When orthorhombic CsH4F5 in Fdd2 is calculated with r2SCAN, the density is 2.68 g cm⁻³ and the energy of cohesion is 3.44 eV atom⁻¹.